DFT results

1. polar o-HfO2 with 3.12% of the cations replaced by Sr and 1.56% of the O sites left vacant as compensation, (111) film, biaxial strain ε = -1%, one quasi-random cation arrangement in a Hf31SrO63 cell: r2SCAN+rVV10 mean atomic charge of Sr from Bader analysis 1.59 e, mean atomic charge of Hf from Bader analysis 2.72 e, mean atomic charge of O from Bader analysis -1.37 e
2. Ru [Fm-3m], Li substituting for Ru at an intrinsic stacking fault (ISF) on (111): r2SCAN (VASP) QTAIM charge of Li in the site adjacent to the fault plane 0.8 e, d_min(Li–Ru) at the site closest to the fault plane 2.662 Å, Li off-site displacement (site nearest the fault plane) 0.07 Å, lithium Bader net charge away from the fault (bulk-like site) 0.8 e, minimum Li–Ru distance far from the fault plane 2.711 Å, distance of the Li atom from its ideal site in the bulk-like region far from the fault 0.00 Å
3. gas-phase RuOBr4 fragmenting into RuOBr3 and atomic bromine: r2SCAN-D4//ωB97X-D3(BJ) (remark: not checked against measurements) bond dissociation energy (BDE) at 0 K 1.30 eV
4. gas-phase reaction HfCpCl3 + Si(OH)2(OSiH3)2 → Hf(OSi(OH)(OSiH3)2)CpCl2 + HCl, second reactant: a molecular model of a geminal silanol; surface modeled: silica: transition-state theory with Eckart tunneling on ωB97M-V//ωB97X-D3(BJ) (remark: not checked against measurements; overstated, as the saddle lies below the reactants) log10 of the per-collision reaction probability at 100 °C in the high-pressure limit -7.3, log10 of the per-collision reaction probability at 200 °C in the high-pressure limit -7.6, log10 of the per-collision reaction probability at 300 °C in the high-pressure limit -7.7, log10 of the per-collision reaction probability at 400 °C in the high-pressure limit -7.7
5. Si-I, vacancy next to an As substitutional (VSi–AsSi), charge 0, spin 1/2, about Cs symmetry, nucleus: Si with 4 Si at 2.36 Å, 3.82 Å from the atom with the most spin: DFT-HSE06 (remark: the isotropic part lacks core polarization) weakest principal silicon-29 hyperfine coupling -21.8 MHz, middle principal silicon-29 HFC value by magnitude -22.7 MHz, ²⁹Si A-tensor eigenvalue of greatest magnitude -36.9 MHz
6. hydrogen-passivated (2×1) reconstruction of the silicon (001) surface, outside the reaction site, reaction H* + Cl* → HCl(g) (recombinative desorption) at neighbouring atoms of two dimers in one row (Si-H and Ge-Cl), in-plane supercell area 2.36 nm²: transition-state theory on HSE06-D3(BJ)//r2SCAN+rVV10 with a ωB97M-V cluster correction (remark: r2SCAN+rVV10 missed its lab check on barriers; a lower path may exist; the saddle may be that of another motion) log10 of k in 1/s for the activated step at a temperature of 400 °C -6.0, log10 of k in 1/s for the activated step at a temperature of 600 °C -1.2, log10 of k in 1/s for the activated step at a temperature of 800 °C 1.7, log10 of k in 1/s for the activated step at a temperature of 1000 °C 3.8
7. AlMe2(OiPr) adsorbed on a free monolayer of h-BN, coverage 0.74 per nm², intact: rev-vdW-DF2//r2SCAN+rVV10 (remark: not checked against measurements; counts from the monomer, though the vapour can be largely dimers) ΔE_ads (negative means binding) -0.57 eV
8. parallel bilayer of ZrS2 on H-MoTe2 in AbA CaB stacking, stacking listed bottom to top, anions in uppercase, layers strained to a common in-plane lattice constant: r2SCAN+rVV10 (remark: not checked against measurements; rough, as the gap is nearly or fully closed) calculated band gap 0.00 eV
9. the reaction SiClI3* → SiI3* + Cl* on Si-terminated NbSi2(10-12): r2SCAN+rVV10//rev-vdW-DF2 (remark: not checked against measurements) reaction energy with each species adsorbed separately -1.43 eV
10. hydroxylated (-111) surface of monoclinic ZrO2, with 4.5 bridging OH groups per nm², reaction O-H* + SiMe3(NMe2) → O-SiMe3* + HNMe2 (SiMe3(NMe2) = (dimethylamino)trimethylsilane), in-plane cell area 1.33 nm²: HSE06-D3(BJ)//r2SCAN+rVV10 (remark: r2SCAN+rVV10 missed its lab check on barriers; includes a rearrangement of the surface) ΔE‡ (from the adsorbed state) 0.93 eV
11. SiO2 on fully strained Si0.75Ge0.25(001) (a_∥ = a_Si), Si dangling bond (backed by two Si and one Ge, a model of the Pb1 centre) near the interface, 1.0 Å into the Si0.75Ge0.25 from interface 1, total charge 0, reaction: Si• + HF → Si-F + H: r2SCAN + transition-state theory with a kT/h prefactor (remark: one path at one site in one model; a route with other bond changes is lower; an end point may not be fully relaxed; more than one step, with one saddle converged; the path dips below its start; not checked against measurements) log10 of the ZPE-corrected forward rate constant in s⁻¹ at 125 °C -6.4, log10 of the ZPE-corrected forward rate constant in s⁻¹ at 400 °C 1.7
12. TiN(111), with a full layer of NH in the places of the next N versus methylated amorphous SiO2 (a model of SiOCH), with 2.8 Si-CH3 and 1.4 OH per nm², initial uptake of bis(ethylcyclopentadienyl)ruthenium with no inhibitor, precursor pressure of 10 Pa: transition-state theory on r2SCAN+rVV10 (no better than guessing on published processes) (remark: this method missed its lab check on sticking probabilities; first steps on ideal surfaces, not a film's selectivity; one patch of a glass that a learned potential made; the slab may have a lower form; this approach missed its lab check on selectivity; uptake on NH-covered TiN may be too low; uptake on SiOCH may be too high) log10 of the uptake rate on NH-covered TiN over that on SiOCH (250 °C) -6.0, log10 of the uptake rate on NH-covered TiN over that on SiOCH (350 °C) -5.7
13. the gas-phase ion-pair formation e⁻ + Mn(CO)4 → Mn(CO)3⁻ + CO⁺ + e⁻: r2SCAN-D4//ωB97X-D3(BJ) (remark: not checked against measurements; the double hybrid and the other functionals disagree; a ground state's spin is unsure) reaction threshold energy from thermochemistry at 0 K 13.83 eV
14. ordered Hf0.5Zr0.5O2 [Pc], Y substitutional on Hf (YHf), M_tot = 2 μ_B at q = +1, M_tot = 1 μ_B at q = 0, metastable state at q = 0: DD-r2SCAN (remark: the same atoms are lower as another defect; such values missed their lab check) vertical emission energy for radiative electron capture at charge state +1 4.11 eV
15. glassy InGaZnO4, O atom (bonded to 2 In and 1 Ga; 2.97 Å from the defect) at an O vacancy holding one H (charge +1; as H on metal; the missing O was bonded to 2 Ga and 1 Zn; nearest metals Ga at 1.8 Å, Zn at 2.0 Å, Ga at 2.8 Å, Zn at 3.2 Å and In at 3.3 Å): DFT-r2SCAN (remark: not checked against measurements; a learned potential made the glass; without the cell's charged background, about 0.2 eV higher per unit of positive charge; with the core hole its sign may differ) O 1s binding energy shift in the initial-state approximation, relative to the O mean in the pristine film 0.46 eV, O 1s binding energy shift in the initial-state approximation, relative to the same atom without the defect -0.11 eV
16. adsorbed-state dissociation Cu(CF3C(O)CC(CF3)O)* → Cu* + CF3C(O)CC(CF3)O* on θ-CuAl2(001) terminated by Al: r2SCAN+rVV10//rev-vdW-DF2 (remark: the same calculation in rev-vdW-DF2 missed its lab check) E_TS − E_IS, with the adsorbed reactant as initial state 0.50 eV
17. NH3 adsorbate on a substrate-free MoSe2 monolayer, undissociated, 0.66 molecules/nm²: HSE06-D3//r2SCAN+rVV10 (remark: not checked against measurements) ΔE_ads (negative means binding) -0.20 eV
18. hexagonal InN, Ta substitutional on In (TaIn), μ_i = μ_i(pure element) for every species: rev-vdW-DF2 with HSE06 band edges (remark: an unsure finite-size correction; not checked against measurements) defect formation energy at mid-gap -4.80 eV, favored charge state for the Fermi level at the gap center 2 e
19. free-standing (001) slab of tetragonal (P42/nmc) HfO2 with 6 cation layers, indexed using lattice parameters 3.6, 3.6 and 5.2 Å, applied biaxial strain of +1.5%, nothing adsorbed: one-shot HSE06 on r2SCAN+rVV10 orbitals and geometries (remark: not checked against measurements; it may have no barrier to the lower form; only metastable; the k-mesh can miss a band edge) mean ionization potential (IP) of the top and bottom surfaces 8.32 eV, EA (average of both surfaces) 2.54 eV, calculated band gap (counting any surface states) 5.79 eV
20. Co [P63/mmc], freestanding [2-1-10]-oriented nanowire, 0.87 nm in diameter,, 14-atom repeat unit: DFT-PBEsol broken-bond fraction of the ideal bulk-truncated structure (bulk bonds ≤ 2.92 Å) 25 %, undercoordinated atom fraction (as cut, before relaxation) 71 %
21. 4H-SiC, N interstitial next to a P substitutional on Si (N_i–P_Si), 4H polytype, charge +1, spin 1/2, on the quasi-cubic site of Si, about C1 symmetry, nucleus: C with 1 P at 1.80 Å and 3 Si at 1.88 to 1.93 Å, 2.72 Å from the atom with the most spin: DD-PBE0 on HSE06 geometries carbon-13 contact hyperfine coupling 17.7 MHz, ¹³C anisotropic hyperfine parameter b (A∥ = a + 2b) 3.27 MHz, Voronoi atomic spin population ρ 0.029 electrons
22. Rh [Fm-3m], jump of one solute Ag atom into a neighboring Rh vacancy, 2.69 Å jump with fractional vector 0, 0.5, 0.5: RPBE (remark: not checked against measurements) saddle-point energy relative to the initial state 0.86 eV
23. InSb [F-43m], Se substituting for Sb at an intrinsic stacking fault (ISF) on (111), charge state +1, relative to its bulk site on the lower-energy side of the polar fault: r2SCAN (VASP) (remark: not checked against measurements; uncertain by about 0.005 eV from the potential step across the fault) relative defect energy ΔE at a hexagonal (h) site 0.5 Å from the fault mid-plane towards the anion-polar face -0.017 eV, site energy ΔE in a hexagonal (h) stacking environment, 3.3 Å from the centre of the planar defect towards the cation-terminated face -0.007 eV, relative energy of the site in a cubic-stacked layer 4.3 Å from the fault centre towards the anion-terminated face 0.006 eV, site energy ΔE in a cubic stacking environment, 7.1 Å from the centre of the planar defect towards the cation-terminated face 0.009 eV
24. non-crystalline In–Ga–Zn oxide with [In]:[Ga]:[Zn] = 4:2:3, 10 O atoms (those within 4 Å of the defect) at an O vacancy (charge +2; the missing O was bonded to 1 In, 1 Ga and 1 Zn; nearest metals Zn at 2.2 Å, In at 2.2 Å, Ga at 2.3 Å, Zn at 3.3 Å and In at 3.4 Å): DFT-r2SCAN (remark: not checked against measurements; a learned potential made the glass; without the cell's charged background, about 0.2 eV higher per unit of positive charge) mean O 1s binding energy shift in the initial-state approximation, relative to the same atoms without the defect -0.04 eV
25. gas-phase dissociative ionization e⁻ + WO(NMe2) → W(NMe2) + O⁺ + 2 e⁻: B2GP-PLYP-D3(BJ)//ωB97X-D3(BJ) (remark: not checked against measurements) reaction threshold energy from thermochemistry at 0 K 21.11 eV
26. atomic F adsorbed on N/Ti-terminated TiN(100): r2SCAN+rVV10//rev-vdW-DF2 (remark: the same calculation in rev-vdW-DF2 missed its lab check) binding energy to the surface (negative if bound) -5.54 eV, ΔE_form (ref. HF(g) and H2(g)) -1.87 eV
27. isolated system of one neutral bromine atom and one neutral platinum atom, lowest-lying state found, measured from the free-atom dissociation limit: scalar-relativistic LDA (remark: not checked against measurements; lacks spin-orbit coupling, which matters here) interaction potential at an internuclear distance of 1.1 Å 132.6 eV, interaction potential at an internuclear distance of 1.2 Å 81.22 eV, interaction potential at an internuclear distance of 1.3 Å 49.24 eV, interaction potential at an internuclear distance of 1.4 Å 29.01 eV, interaction potential at an internuclear distance of 1.5 Å 16.10 eV, interaction potential at an internuclear distance of 1.6 Å 7.852 eV
28. Mo(110), with half a layer of O in threefold hollows (2×1), C atom (in C2H5Zn; bonded to 3 H and C) of reacted ZnEt2 (split into C2H5Zn (on Mo) and C2H5 (on Mo)), coverage 0.89 per nm²: PBEsol ΔSCF on r2SCAN+rVV10 geometries (remark: not checked against measurements; other products may be lower) ΔBE (C 1s, adsorbate-free surface WF added) vs. C bonded to 3 H and C in DEZn gas -1.00 eV
29. magnesium- and tantalum-codoped wurtzite AlN, with 16.7% and 8.33% of cation sites occupied, respectively, (0001) film, -1% epitaxial strain, one Al36Mg8Ta4N48 SQS supercell, single-domain state: r2SCAN+rVV10 (remark: not checked against measurements) piezoelectric stress coefficient e33 1.57 C/m², piezoelectric stress coefficient e31 -0.62 C/m², piezoelectric stress coefficient e15 -0.35 C/m², effective thin-film piezoelectric coefficient e31,f -1.20 C/m²
30. one added water molecule (whole or as two hydroxyls) in amorphous In-Zn oxide (In:Zn = 1:5): DFT-r2SCAN (remark: a learned potential made the glass; not checked against measurements, and a related check on crystals missed) standard deviation over sites beside voids of the energy as two hydroxyls less that as the whole molecule 0.11 eV
31. bare TiSi2 (001) substrate (C54 phase), surface Ti atom (bonded to H and 7 Si, and to C and Ga of the adsorbate; level with the adsorbate-free surface's top heavy atom) beside reacted GaEt3 (split into C4H10Ga (on Si and Ti) and C2H5 (on Si and Ti)), surface concentration Γ = 0.64 nm⁻²: r2SCAN ΔSCF on r2SCAN+rVV10 geometries (remark: its lab check passed, but had no case like this; the thin slab distorts; the surface is metastable, as it has a lower form; its calibration, in a metal, may not carry over; other products may be lower) binding energy E_b of the titanium 2p3/2 level with respect to the Fermi energy after calibration to one experimental line 453.83 eV
32. amorphous silicon oxyfluoride (SiOF) whose F atomic fraction is 7% (represented by Si36F8O68), reaction Si-F + HBr → Si-Br + HF of one molecule with one Si-F bond, at one 1.58 Å Si–F bond selected for a low transition-state energy, attacked Si coordinated by 1 F and 3 O, leaving F by 1 Si: rev-vdW-DF2 on r2SCAN+rVV10 geometries (remark: the same calculation in r2SCAN+rVV10 missed its lab check on reaction energies; the glass is a bond-switching model) overall reaction energy from the separated molecule and glass to the reacted glass and gaseous by-product (negative if exothermic) 0.44 eV